{"formula": "YCd2SbO6", "sg": "No. 146", "case": "point defect V_Sb^×, calculated in a cell of 40 atoms", "xc": "TM", "total magnetization of the cell [μ_B]": 5, "largest atomic spin magnetic moment [μ_B]": 0.604}
{"formula": "Ca2MgPt4Al3", "sg": "No. 115", "case": "point defect Li_Mg, 1 in every 4 substituted", "xc": "r²SCAN", "unit-cell edge length a [angstrom]": 4.158, "lattice parameter c [angstrom]": 10.82, "⟨d⟩ from the doped site to its 8 NNs [angstrom]": 2.737, "volume change per atom [%]": -0.796}